Calculated properties

At the r²SCAN level, the (0001) facet of rhombohedral NiCo₂Ta (R3̄m, no. 166) (film thickness 12.3 Å) shows a work function of 5.04 eV. At the HSE level, a (0001) film of AsTe2 (about 11 Å thick, with S for the outermost Te) (remark: doubtful) shows a work function of 5.64 eV. According to GGA-PBEsol, the (1 0 1) facet of tetragonal Fe₃B₂ (P4/mbm, no. 127) (film thickness 6.3 Å) has a work function of 4.63 eV. At the MS-PBEl level, the (1 1 0) facet of cubic CuAgYLa (F4̄3m, no. 216) (film thickness 7.6 Å) shows a work function of 2.90 eV.